First-principles data

[rSCAN] ordered Si0.5Ge0.25Sn0.25 (space group P3m1), Pb on the Sn site, 1 out of 9: N(E) within ~0.4 eV of E_F = 0.061 states/eV per atom
[DFT-PBEsol] triiron silicide (space group Fm-3m), (110)-oriented surface, slab thickness = 4.0 Å: net magnetic moment μ = 1.70 μB per atom
[DFT (r2SCAN)] VNbO5 (space group Cm), (010)-oriented surface, slab thickness = 9.2 Å: average nearest-neighbour interatomic distance = 1.735 Å, film thickness t from the outermost nuclear positions = 8.479 Å, minimum nearest-neighbour distance = 1.582 Å
[DFT-PBEsol] ordered Ge2.5Si0.5N4 (space group Pm), neutral Cu interstitial, 28 atoms per supercell: computed largest energy gap near the Fermi level = 1.547 eV, computed E_gap (HOMO-LUMO) = 0.000 eV
[DFT-PBEsol] WNb2CN2 (space group Amm2): unit-cell parameter a = 2.848 Å, b-axis lattice constant = 2.935 Å, lattice constant c = 15.21 Å, mass density = 10.70 g/cm3, average nearest-neighbour interatomic distance = 2.188 Å, minimum nearest-neighbour distance = 2.143 Å
[LAK] Al3As2Bi (space group I-4m2): computed minimum direct band gap = 1.316 eV
[DFT-PBE] TiNbAl4 (space group Amm2), (010) surface, 5.9 Å film: average nearest-neighbour interatomic distance = 2.726 Å, film thickness t from the outermost nuclear positions = 4.068 Å, minimum nearest-neighbour distance = 2.656 Å
[PBE+D3(BJ)] ZrHf2S3Se3 (space group P3m1): unit-cell parameter a = 3.673 Å, lattice constant c = 17.71 Å
[hybrid DFT (HSE06)] ordered Sb2Se1.5Te1.5 (space group P-1), (110)-oriented surface, slab thickness = 7.0 Å: computed energy gap = 1.21 eV; vs experimental value: bulk Sb2Se1.5Te1.5 (alloy): optical gap 0.09 eV (optical properties)
[DFT-PBEsol] Cr2BaAs2 (space group I4/mmm), (101)-oriented surface, slab thickness = 11.8 Å (remark: not the ground state): net magnetic moment μ = 1.11 μB per atom
[DFT-PBE] Ni2CoSi6 (space group P-3m1), neutral Si antisite on the Co site, 36 atoms per supercell: average outward relaxation of the first-neighbor shell around the defect = 0.121 Å, maximum atomic displacement in the host lattice = 0.135 Å
[DFT-PBE] Ag3Au (space group C2/m): computed energy gap = 0.00 eV
[PET-OMat-S+D3(BJ) (machine-learned potential)] AgP2BiSe6 (space group R-3), two-dimensional crystal, 2-layer slab: energy of cleavage = 0.37 J/m^2
[HSE06@PBE] zinc-blende GaP (space group F-43m), (110) surface, 5.8 Å film: ionization energy = 5.81 eV; vs experimental value: ionisation energy 5.98 eV (single crystal, (110) face, 1x1 surface)
[DFT (LDA)] t-tellurium, (0001)-oriented surface, slab thickness = 10.0 Å: specific surface energy = 0.57 J/m^2
[DFT (r2SCAN)] Cu6Sr2P5 (space group I4/mmm), As on the P site (site 3 of 3), dopant: As, 20%: unit-cell parameter a = 4.114 Å, lattice constant c = 24.91 Å, ⟨d_NN⟩ (dopant site, 5-fold coordination) = 2.484 Å, atomic volume change ΔΩ/Ω_0 = 2.611 %
[PW91] CoRhFe2 (space group P4/mmm), (110)-oriented surface, slab thickness = 8.2 Å: net magnetic moment μ = 2.16 μB per atom
[DFT (r2SCAN)] HfWCGe (space group R3m), N substituting for C, 1 in 7: N(E) within ~0.4 eV of E_F = 0.339 states/eV per atom
[DFT (r2SCAN)] SnSi5C6 (space group Cm), Ge on the Si site (site 1 of 5), 1 out of 10: unit-cell parameter a = 16.52 Å, b-axis lattice constant = 3.172 Å, lattice constant c = 5.509 Å, ⟨d_NN⟩ (dopant site, 4-fold coordination) = 1.969 Å, atomic volume change ΔΩ/Ω_0 = 1.233 %
[PET-MAD-S 1.6 (machine-learned potential)] In3AsSb2 (space group P3m1), (11-20)-oriented surface, slab thickness = 6.8 Å: specific surface energy = 0.50 J/m^2
[DFT-PBE] In2GaP3 (space group Cmc21): B_0 = 65 GPa
[DFT (r2SCAN)] ZrSiC2 (space group P3m1), N on the C site (site 2 of 6), 1 out of 24: computed largest energy gap near the Fermi level = 0.981 eV, computed E_gap (HOMO-LUMO) = 0.000 eV
[SevenNet-0 (machine-learned potential)] lithium thiogallate (space group I-42d): G_Hill = 20.16 GPa, Hill-averaged Young's modulus = 51.53 GPa, elastic stiffness c11 = 54.04 GPa, elastic stiffness c12 = 24.87 GPa, elastic stiffness c13 = 33.27 GPa, elastic stiffness c33 = 60.42 GPa
[r2SCAN+D4] Hg3Zn2SeTe4 (space group R3m), (11-20) surface, 8.8 Å film: conduction band minimum below the vacuum level = 3.95 eV
[DFT (LDA)] zinc-blende AlP (space group F-43m), (110) surface, 3.9 Å film (remark: doubtful: it includes the strain energy of another functional's geometry): specific surface energy = 0.93 J/m^2
[DFT-PBE] AlBN2 (space group P3m1), neutral N vacancy (next to 1 B), -1% biaxial strain in the (0001) plane, 36-atom supercell: total magnetic moment per cell = 1 Bohr magnetons, largest atomic spin magnetic moment = 0.446 Bohr magnetons
[DFT-PBEsol] ThAl2Pt (space group Cmcm) (remark: doubtful: the cell and its end members may not have kept one structure): mixing enthalpy with respect to P63/mmc ThPt3 and P63/mmc ThAl3 = -200.4 meV atom⁻¹
[LAK] Mg4GeSnO8 (space group P3m1), Ag on the Mg site (site 2 of 2), 1 out of 8 (remark: doubtful: it includes the strain energy of another functional's geometry): substitution energy = 6.07 eV
[DFT-PBEsol] ordered Hf0.5Zr0.5O2 (space group Pc), (010)-oriented surface, slab thickness = 5.2 Å: conduction band minimum below the vacuum level = 3.46 eV
[SevenNet-l3i5 (machine-learned potential)] ordered AlP0.5As0.5 (space group P3m1), (11-20)-oriented surface, slab thickness = 4.0 Å: specific surface energy = 0.63 J/m^2
[MEAM (force field)] B2 NiAl (space group Pm-3m): longitudinal wave velocity of the polycrystalline aggregate = 6.537 km/s, polycrystalline shear wave velocity = 3.480 km/s, Debye temperature Θ_D from the average sound velocity = 507.0 K
[DFT-PBEsol] BiAgO2 (space group C2/m), (010)-oriented surface, slab thickness = 3.5 Å: specific surface energy = 0.27 J/m^2